Computed values

formula & symmetry & method & remark & ratio of bulk modulus to shear modulus & longitudinal sound velocity v$_L$ [km s⁻¹] & transverse sound velocity [km s⁻¹] & Debye velocity [km s⁻¹] & characteristic Debye temperature Θ [K] & minimum lattice contribution to the thermal conductivity [W m-1 K-1] \\
\hline
TiHfCa$_2$N$_4$ & P2/m & r2SCAN & - & 1.31 & 7.82 & 4.82 & 5.31 & 686 & 1.8 \\
PtNi$_3$Si$_4$ & Pm & r2SCAN & metallic, and in good metals electrons carry most of the heat & 1.99 & 6.23 & 3.41 & 3.81 & 485 & 1.3 \\
ErSeO$_3$F & P2$_1$/c & r2SCAN & - & 1.51 & 4.62 & 2.74 & 3.03 & 383 & 1.0 \\
Sr3ScRhO6 & R-3c & r2SCAN & - & 1.78 & 6.21 & 3.52 & 3.91 & 489 & 1.3 \\